rhombohedral BaGeO3 (No. 155) was studied in PBE, where its mean electron effective mass equals 0.39 electron masses.